## aminated monoclinic HfO2(001), with 3.8 bridging NH2 and 3.8 bridging OH per nm², then modified (added HCl: 1.9 per nm²), recoil ejection of HfCl from the surface, one trajectory at a recoil energy of 25.11 eV, collective outward-normal kick to HfCl including bridging ligands, 6 Hf-O and 1 Cl-Hf surface bonds, Hf 3.18 Å below the highest atom, 1.06 nm² cell, 0 K, departing species defined as the kicked atoms and any ligands hanging on them, excluding any that split off
r2SCAN molecular dynamics results
remark: may be off, as the trajectory didn't conserve energy well
upward displacement of the departing fragment at t = 369.41 fs: 6.50 Å
upward displacement of the departing fragment at t = 423.79 fs: 7.01 Å
upward displacement of the departing fragment at t = 479.97 fs: 7.50 Å